Simulation summary

Q: What does DFT (r2SCAN) give for La3Pd2Sn7 (Cmmm)?
A: The density of states at the Fermi level with spin-orbit coupling is 0.34 per eV per atom.

Task: estimate the DFT (r2SCAN) result for O4 Pu4 Sn3 (I4/mmm).
Answer: minimum plutonium–oxygen bond distance d_min 2.29 angstrom, nearest-neighbour Sn–Sn distance 3.04 angstrom and minimum plutonium–tin bond distance d_min 3.43 angstrom

Task: estimate the DFT (r2SCAN) result for Tutton salt Cs2Mg(SO4)2·6H2O.
Answer: elastic tensor component C11 40.2 GPa, elastic tensor component C12 18.7 GPa, elastic tensor component C13 23.0 GPa, elastic tensor component C22 44.2 GPa, elastic tensor component C23 14.9 GPa and elastic tensor component C33 41.9 GPa

Task: estimate the DFT (r2SCAN) result for Ag5 Au1 (P-62m) (remark: metallic, and in good metals electrons carry most of the heat).
Answer: electronic part of the thermal conductivity at room temperature derived from the electrical resistivity via the W–F law 270 W m⁻¹ K⁻¹, bulk/shear modulus ratio 3.71, speed of sound (longitudinal) 3.57 km/s, transverse speed of sound 1.59 km/s, Debye sound velocity v_D 1.80 km/s, characteristic Debye temperature Θ 207 K and minimum lattice thermal conductivity 0.56 W m⁻¹ K⁻¹